Calculated properties

formula	system	method	result
product complex of the gas-phase ligand exchange BH(CH3)2 + BH3 → BH2CH3 + BH2CH3	calculated as a singlet	ωB97X-D3(BJ)	r(B–C) for the bond made in the reaction 1.58 Å; MBO of the B–C bond that forms in the reaction 1.20
transition state of the gas-phase ligand metathesis of Nb(CH3)3Cl2 with BH3 yielding NbH(CH3)2Cl2 and BH2CH3	on the singlet surface	ωB97X-D3(BJ)	d(B–C) of the forming bond 2.50 Å; MBO(B···C) for the bond being formed 0.13